Calculated properties

With DD-PBE0 on HSE06 geometries, we obtain for a Ge substitutional on Y in C-type Y₂O₃ (charge 0, spin 1/2, on the Y site with 6 O at a mean 2.28 Å, about C3 symmetry, nucleus: Y with 6 O at 2.26 to 2.31 Å, 5.17 Å from the atom with the most spin, mean of 3 alike) (remark: this charge is never the stable one; the isotropic part lacks core polarization) an isotropic part of the ⁸⁹Y hyperfine tensor of -0.49 MHz and a ⁸⁹Y dipolar hyperfine coupling constant T (A∥ = A_iso + 2T) of -0.03 MHz.